First-principles data

formula	space group	theory	remark	enthalpy of mixing ΔH_mix from the P21/c end members HfSe2 and TiSe2 [meV per atom]
HfTiSe4	P21	rVV10	doubtful: it includes the strain energy of another functional's geometry	10.78